Calculated properties

MoReSe4 (Cm), on the lattice of MoReTe4 by PBE -> magnetization M 0.00 μB per atom
NbLi2SbO6 (R3, No. 146) by MACE-MPA-0 (machine-learned potential) -> formation enthalpy -2.19 eV atom⁻¹
Al6AsP2Sb3 (Cm, No. 8), +1.6% [001] uniaxial strain, lateral dimensions fixed by PET-OMAD-S (machine-learned potential) -> energy relative to the unstrained structure 2.201 meV atom⁻¹, uniaxial stress (tension positive) 1.738 GPa
Co3GdSi2 (Imma, No. 74) by PBE+U -> cell volume per atom 13.8 Å³ per atom
ordered CrSe0.25Te0.75 (P4mm, No. 99) by PBE+D3(BJ) (remark: not the ground state) -> near-Fermi-level density of states (DOS, window half-width ≈ 0.2 eV) 0.748 states/eV per atom, DOS spin polarization near EF 52.92 %, highest spin magnetic moment among all atomic sites 0.383 Bohr magnetons
MgZnO2 (Cm), at 12 GPa by PBEsol -> longest Zn–X distance (X = first-shell neighbor) 1.955 Å, volumetric change -7.687 %
PbSnSeTe (P4/mmm), at 3 GPa by LDA -> volumetric change -4.923 %
ZrMg14Ca (P-6m2, No. 187) by LDA -> formation enthalpy 0.03 eV atom⁻¹
TiSnPb2O6 (I4mm, No. 107) by PBEsol+U -> mh* (harmonic average over directions) 0.626 m₀
NbRu2HfO8 (P2/m, No. 10) by PBEsol -> formation enthalpy -2.08 eV atom⁻¹
caesium lead triiodide (CsPbI3) (Pm-3m, No. 221) by r2SCAN+D3(BJ) -> CBM effective mass 0.17 m₀
InSbSeTe2 (Imm2, No. 44) by PBEsol -> near-Fermi-level density of states (DOS, window half-width ≈ 0.2 eV) 0.418 states/eV per atom